Simulation summary

methylated amorphous SiO2 with 2.8 × 10¹⁴ Si-CH3/cm² and 1.4 × 10¹⁴ OH/cm² (SiOCH model), reaction OH* + ethanedithiol → C2H5S2* + H2O (ethanedithiol = 1,2-ethanedithiol), 1.45 nm² supercell
functional: HSE06-D3(BJ)//r2SCAN+rVV10
remark: not checked against measurements; one patch of a glass that a learned potential made; the slab may have a lower form
adsorbed-product state energy with respect to the isolated reactants: -0.11 eV
ΔEr for non-interacting reactants going to non-interacting products: 0.08 eV
reaction energy for desorption of the gaseous product: 0.19 eV

splitting of adsorbed MoO2I into adsorbed MoO2 and one iodine adatom on the silicon-terminated (10-11) plane of hexagonal MoSi2
functional: RPBE//rev-vdW-DF2
remark: this method puts whole depositions too far uphill; the surface itself rearranges
energy of reaction with all species adsorbed separately: 0.09 eV

reaction TiCp(NH)Cl* → Ti(HCl)CpN* on N/Ti-terminated TiN(100)
functional: r2SCAN+rVV10//rev-vdW-DF2
remark: this method puts whole depositions too far uphill
energy of reaction with all species adsorbed separately: 6.94 eV

Co(0001), with a full layer of H in fcc hollows, reaction SiMe3(NMe2) → C5H14NSi* + H* (by C-H scission; SiMe3(NMe2) = (dimethylamino)trimethylsilane), 0.84 nm² cell
functional: r2SCAN+rVV10
remark: not checked against measurements; its electronic state is in doubt
annealed-surface reaction energy, separated reactants to adsorbed products: 1.06 eV